First-principles data

formula & symmetry & system & functional & remark & result \\
\hline
Cs4FeO3 & P-1 & at 300 K & r²SCAN+U+rVV10 & - & frequency at 50% cumulative lattice thermal conductivity 25 1/cm; frequency at 90% cumulative lattice thermal conductivity 86 1/cm \\
LaEr3S6 & P21/m & at 600 K & DFT-r2SCAN & - & lattice contribution to the thermal conductivity along a within one grain of size 100 nm 1.1 W/m-K; single-grain lattice thermal conductivity κ_l (b axis, 100 nm grain) 1.8 W/m-K; grain-interior phonon thermal conductivity parallel to c at 100 nm grain size 1.4 W/m-K \\
Pd5ZnSe & P4/mmm & electrons & r²SCAN + spin-orbit coupling & The undoped crystal's own electrons and holes change the coefficient by 10 μV/K or more up to 10²¹ per cm³ at 300 K, up to 10²¹ at 600 K and up to 10²¹ at 900 K, and the second set's often at heavier doping and lower temperature too. Those values, of which some even have their sign reversed, hang on the overlap, and on giving electrons and holes the same relaxation time. r2SCAN can close a real gap. HSE06 gives these bands no gap & thermopower at 600 K for a doping level of 1e+18 cm⁻³ 27 uV/K; thermopower at 600 K for a doping level of 1e+19 cm⁻³ 27 uV/K; thermopower at 600 K for a doping level of 1e+20 cm⁻³ 28 uV/K; thermopower at 600 K for a doping level of 1e+21 cm⁻³ 30 uV/K \\
MgFe2SnO6 & R3 & - & r²SCAN+U & - & rms atomic displacement of magnesium per Cartesian direction at 298 K 0.071 Å; rms atomic displacement of iron per Cartesian direction at 298 K 0.063 Å; rms atomic displacement of tin per Cartesian direction at 298 K 0.057 Å; rms atomic displacement of oxygen per Cartesian direction at 298 K 0.070 Å \\
Mg2Al2Te2Se3 & P-3m1 & at 600 K & r²SCAN+rVV10 & - & ω at 50% κ_ph accumulation (100 nm grains) 59 1/cm; ω at 90% κ_ph accumulation (100 nm grains) 105 1/cm \\
BaPtTeO6 & P312 & - & DFT-r2SCAN & - & d_NN(Te–O) 1.95 Å; d_NN(Pt–O) 2.02 Å; d_NN(Ba–O) 2.68 Å \\
TeS & P1 & - & DFT-r2SCAN & - & refractive index for light polarized at θ = 85° from z and φ = 100° from x 3.069; refractive index for light polarized at θ = 78° from z and φ = 9° from x 3.332; refractive index for light polarized at θ = 13° from z and φ = −147° from x 3.861 \\
CsZn4P3 & P4/mmm & at 300 K & DFT-r2SCAN & - & frequency at 50% cumulative lattice thermal conductivity 46 1/cm; frequency at 90% cumulative lattice thermal conductivity 134 1/cm \\
HfTiO4 & P1 & - & DFT-r2SCAN & without LO-TO splitting & highest-frequency Γ mode without LO–TO splitting 806 1/cm \\
AuTeI & P21/c & - & r²SCAN + spin-orbit coupling & The undoped crystal's own electrons and holes change the coefficient by 10 μV/K or more up to 10¹⁸ per cm³ at 600 K and up to 10¹⁹ at 900 K, and the second set's often at heavier doping and lower temperature too. Those values hang on the gap, and on giving electrons and holes the same relaxation time. r2SCAN usually makes a gap too narrow. HSE06 gives these bands a gap of 1.15 eV & electrical conductivity per relaxation time σ/τ of the undoped material at 600 K 0.0024 ×10¹⁸ per Ω m s; electrical conductivity per relaxation time σ/τ of the undoped material at 900 K 0.065 ×10¹⁸ per Ω m s \\
rhombohedral zinc germanate & - & mobile electrons & HSE06 + spin-orbit coupling & - & peak thermoelectric power factor per relaxation time at room temperature 2.4 ×10¹⁰ W/(m K² s); peak thermoelectric power factor per relaxation time at 600 K 6.6 ×10¹⁰ W/(m K² s); peak thermoelectric power factor per relaxation time at 900 K 12 ×10¹⁰ W/(m K² s) \\
tin(II) monofluorophosphate & P21/c & - & r²SCAN+rVV10 & - & phonon free energy at 50 K 81 meV atom⁻¹; phonon free energy at 100 K 78 meV atom⁻¹; phonon free energy at 200 K 66 meV atom⁻¹; phonon free energy at 298 K 47 meV atom⁻¹; phonon free energy at 600 K -44 meV atom⁻¹; phonon free energy at 1000 K -217 meV atom⁻¹ \\
Rb5CuO2Te & P4/mmm & - & r²SCAN+rVV10 & - & highest phonon frequency ω_max 673 1/cm; highest Γ-point LO phonon wavenumber 667 1/cm; average phonon wavenumber 141 1/cm; T_D derived from the average phonon frequency 270 K; largest phonon band gap 314 1/cm; ZPVE 26.2 meV atom⁻¹ \\
CdSnGeAsP & P1 & at 300 K & DFT-r2SCAN & - & frequency at 50% cumulative lattice thermal conductivity 36 1/cm; frequency at 90% cumulative lattice thermal conductivity 85 1/cm \\
MgCdZn2Te4 & I-42m & - & r²SCAN+rVV10 & - & centroid of the Mg-projected phonon DOS 237 1/cm; centroid of the Cd-projected phonon DOS 98 1/cm; centroid of the Zn-projected phonon DOS 133 1/cm; centroid of the Te-projected phonon DOS 108 1/cm \\
AgHgSBr & Pmma & mobile holes (h⁺) & HSE06 + spin-orbit coupling & - & thermopower at 900 K for a doping level of 1e+18 cm⁻³ 790 uV/K; thermopower at 900 K for a doping level of 1e+19 cm⁻³ 591 uV/K; thermopower at 900 K for a doping level of 1e+20 cm⁻³ 393 uV/K; thermopower at 900 K for a doping level of 1e+21 cm⁻³ 193 uV/K \\
Ca11Mn2N10 & Cm & - & r²SCAN and HSE06 & signs depend on the cell's orientation & piezoelectric stress coefficient e11 0.63 C/m²; piezoelectric stress coefficient e12 0.63 C/m²; piezoelectric stress coefficient e13 0.08 C/m²; piezoelectric stress coefficient e15 0.17 C/m²; piezoelectric stress coefficient e24 1.09 C/m²; piezoelectric stress coefficient e26 1.01 C/m² \\
BaYAgSe2S & Cmcm & at 600 K & r²SCAN+rVV10 & - & cubic force at classical thermal amplitudes (% of harmonic) 29; 100 × τ_4ph⁻¹/τ_total⁻¹ for heat-carrying modes 16; tunnelling contribution as a percentage of thermal conductivity 12 \\
GaAlN2 & P3m1 & - & DFT-r2SCAN & - & n_o 2.171; n (E ∥ c) 2.202 \\
dilead molybdate & C2/m & - & DFT-r2SCAN & - & avg. on-site spring constant k of Pb 112 N/m; avg. on-site spring constant k of Mo 944 N/m; avg. on-site spring constant k of O 208 N/m \\
Zr3Ni4Sb2As2 & I-42m & - & DFT-r2SCAN & - & rms atomic displacement of zirconium per Cartesian direction at 0 K 0.034 Å; rms atomic displacement of nickel per Cartesian direction at 0 K 0.041 Å; rms atomic displacement of antimony per Cartesian direction at 0 K 0.032 Å; rms atomic displacement of arsenic per Cartesian direction at 0 K 0.039 Å \\
K2WCl6 & C2/m & - & r²SCAN+U+rVV10 and HSE06 & - & high-frequency dielectric constant 3.07; ionic contribution to the dielectric constant 3.39; refr. index 1.75; refractive index anisotropy (Δn) 0.027; reflectivity below the band gap 0.075; α_e 22.9 Å³ per formula unit \\
spinel Y2MgSe4 & - & mobile electrons & r²SCAN + spin-orbit coupling & - & peak thermoelectric power factor per relaxation time at room temperature 2.5 ×10¹⁰ W/(m K² s); peak thermoelectric power factor per relaxation time at 600 K 8.9 ×10¹⁰ W/(m K² s); peak thermoelectric power factor per relaxation time at 900 K 22 ×10¹⁰ W/(m K² s) \\
NaIO2F2 & Cmcm & at 300 K & DFT-r2SCAN & - & heat-carrier mean free path (median) 6.0 nm; v_median of heat-carrying phonons 2.0 km/s; median relaxation time of heat-carrying phonons 2.7 ps \\